Task: estimate the r2SCAN+D3(BJ) result for AlClBrI [P2_1/m].
Answer: effective mass of electrons 0.50 m0

Task: estimate the DFT-HSE06 result for Au3AgNi2 [P4/mmm] (remark: doubtful: the cell isn't fully relaxed).
Answer: ΔHf -0.05 eV atom⁻¹